Q: What does r2SCAN+rVV10 give for the band of the N-C stretch of CH2 bonded to C and N (mixed with the rock of CH3 bonded to C; C-C stretch of CH3 bonded to C; one mode per cell) at the reacting site after the step N-Hf(NH2)(NEtMe)2* + NH3 → N-Hf(NH2)2(NEtMe)* + HNEtMe (earlier: Hf(NEtMe)4 binds at N-H and loses NEtMe as HNEtMe, then NH3 replaces the grafted group's NEtMe with NH2, releasing HNEtMe) on β-Si3N4(0001) surface terminated with 6.0 NH2 and 6.0 NH per nm² (in-plane cell area of 1.5 nm²) (remark: such values missed their lab check in r2SCAN+rVV10; the product may have lower forms)?
A: The harmonic wavenumber is 899 1/cm and the harmonic frequency with H replaced by D is 730 1/cm.

Task: estimate the RPBE//r2SCAN+rVV10 result for the reaction Ti(CH3COO)4* + 4 H* (on O) → Ti vacancy holding 4 H + Ti(CH3COO)4(g) at a top Ti atom (originally bonded to 5 O) on bare anatase TiO2(101) (1.55 nm² cell) (remark: not checked against measurements; a state may be metastable; the last uptake includes an O atom's return to its site).
Answer: energy cost of releasing the etch product from the surface into the gas phase 0.50 eV

Q: What does HISS give for Ge on Si's site next to interstitial N in diamond cubic Si (Fd-3m) (net spin 1 μB at charge 0 and 0 μB at charge -1, in a metastable form at charge 0) (remark: such barriers missed their lab check, and real ones can be far lower)?
A: The Marcus electron-capture barrier, q = 0 is 0.68 eV.

Q: What does r2SCAN+rVV10 with HSE06 band edges give for the point defect Ca(Bi) in BiSbTe3 (P2/m) (alloy with an ordered atomic arrangement) (remark: this method missed its lab check)?
A: The highest stable charge state is 0.00 e and the lowest charge state that is stable is -1 e.

Q: What does HSE06 (relaxed in HSE06) give for O interstitial in amorphous InGaZnO4 (remark: a learned potential made the glass; not checked against measurements; it may sooner change its charge at most sites; a lower hop is often missed)?
A: The standard deviation over sites of the lowest single-hop barrier (charge 0, the O-O bond passes to another pair of O) is 0.19 eV.

Task: estimate the HSE06 on r2SCAN+rVV10 geometries result for Sn-doped antipolar orthorhombic Pbca HfO2 with 6.25% of the cation sites occupied by Sn (epitaxial constraint: polar phase (111), biaxial strain -2%, orientation of lowest energy for this phase, 1 SQS, Hf30Sn2O64) (remark: not checked against measurements).
Answer: computed bandgap energy (counting any defect levels) 5.80 eV

Q: What does LAK on r2SCAN geometries give for a Ga atom (bonded to 4 O; 3.40 Å from the defect) at an O vacancy holding one H (charge -1; as H on metal; the missing O was bonded to 1 In and 2 Ga; nearest metals Ga at 1.4 Å, Ga at 1.6 Å, In at 2.4 Å, Ga at 2.8 Å and Ga at 3.4 Å) in amorphous In-Ga-O with In:Ga = 1:5 (remark: such values missed their lab check; a learned potential made the glass; metals trap two of the electrons, and in HSE06 such forms are almost never as stable as charge +1)?
A: The NQCC C_Q for Ga-71 is 10.5 MHz.

Task: estimate the B3LYP-D4/C-PCM result for the third transition state in the aqueous cleavage of the Si-O bond of Si(OH)2-O in the ring Si(OH)2O(SiH2O)4 (a cluster model of SiO2) by H3PO4 with H3O⁺ (3 further explicit waters, etchant at 1 mol/L, its parts already together, associative path; at this point: Si-O breaks) (remark: the vibrations don't confirm a saddle).
Answer: Si-O bond distance (bond to the leaving group) 2.536 angstrom and modulus of the imaginary frequency ωi 24 1/cm

Task: estimate the harmonic transition-state theory on RPBE//rev-vdW-DF2 result for the dissociation step *CH3OH → *CH3 + *OH on O/Ru(0001) with 5.9 O atoms per nm² already on the surface (in-plane cell area 1.02 nm²).
Answer: log10 of the forward rate constant in s⁻¹ at 200 °C -7.7, log10 of the forward rate constant in s⁻¹ at 300 °C -4.0, log10 of the forward rate constant in s⁻¹ at 400 °C -1.4, log10(k_rev/s⁻¹) at 300 °C, per site at unit coverages -1.9 and log₁₀ of the reaction probability per gas-surface collision at 300 °C, without blocking by the layer -18.5

Q: What does CCSD(T)//ωB97X-D3(BJ) give for the gas-phase dissociative ionization e⁻ + PhPO3H2 → C6H6O2P⁺ (SMILES O=[P](O)c1ccccc1) + OH + 2 e⁻ (parent molecule: phenylphosphonic acid) (remark: not checked against measurements)?
A: The thermodynamic threshold energy at 0 K is 12.02 eV.

Q: What does ωB97X-D3(BJ) give for the gas-phase ligand-exchange reaction SiF4 + SiH(CH3)3 → SiHF3 + SiF(CH3)3?
A: The r(Si–H) for the bond formed in the first product is 1.46 angstrom, the Si-H Mayer BO (bond formed, product 1) is 0.97, the Hirshfeld atomic charge of silicon in product 1 is 0.61 e, the length of the newly formed Si–F bond in the second product is 1.62 angstrom, the MBO(Si–F) for the new bond in the second product is 1.07 and the Hirshfeld charge at the Si center of the second product is 0.45 e.

Task: estimate the transition-state theory with Eckart tunneling on PW6B95-D3(BJ)//ωB97X-D3(BJ) result for the gas-phase ligand exchange MoO(CH3)3Cl + Al(CH3)3 → MoO(CH3)4 + Al(CH3)2Cl (remark: not checked against measurements; a lower saddle may exist; overstated, as the saddle lies below the reactants).
Answer: log₁₀ of the second-order rate constant (cm³ molecule⁻¹ s⁻¹) in the infinite-pressure limit at 100 °C -12.1, log₁₀ of the second-order rate constant (cm³ molecule⁻¹ s⁻¹) in the infinite-pressure limit at 200 °C -12.8, log₁₀ of the second-order rate constant (cm³ molecule⁻¹ s⁻¹) in the infinite-pressure limit at 300 °C -13.2 and log₁₀ of the second-order rate constant (cm³ molecule⁻¹ s⁻¹) in the infinite-pressure limit at 400 °C -13.5

Task: estimate the PBE0-D3(BJ)/SMD//B3LYP-D4 result for aqueous W-O scission with OH⁻ as the etching species (WO2(OH)-OWO2OH cluster for WO3) (1 additional explicit water molecule(s), etchant 1 mol/L, hydrolysis pathway) (remark: this method missed its lab check; the change with temperature is unreliable; the metal has fewer neighbors than in many solids, so may react far more easily than its film; the metal may hold too few waters; with so few waters the barrier may be far off; ωB97M-V's barriers on metals are below measured ones; forms with a further bridge, which can be much lower, were left out).
Answer: log10 of the Eyring rate constant per bond (s⁻¹) at 80 °C and 1 M etchant 10.2

Q: What does rev-vdW-DF2 give for the reaction Ir(MeCp)(cod)* → Ir(cyclo[CCH2CH2CHCHCH2CH2CH])(MeCp)* + H* on Ir(111) precovered with 7.4 O per nm² (1.61 nm² cell, cod: 1,5-cyclooctadiene) (remark: this method missed its lab check on clean surfaces' barriers; includes a transfer of charge that depends on the cell, and is probably overstated)?
A: The ETS − EIS, with the adsorbed reactant as initial state is 1.27 eV.

Task: estimate the r²SCAN result for the point defect Cr(La) in A-type La2O3 (μ_tot(q = +1) = 2 μB, μ_tot(q = 0) = 3 μB).
Answer: mass-weighted atomic displacement between the relaxed +1 and 0 charge states 2.77 amu^½ Å and max. atomic displacement, +1/0 0.23 angstrom

Task: estimate the RPBE ΔSCF on r2SCAN+rVV10 geometries result for an N atom (bonded to H and 2 C, and to Mo of the surface) of intact adsorbed HNEt2 on bare (110)-oriented molybdenum surface (coverage 0.89 × 10¹⁴ cm⁻²) (remark: its lab check passed, but had no case like this).
Answer: N 1s core-level binding energy relative to EF (calibrated against one experimental peak) 399.85 eV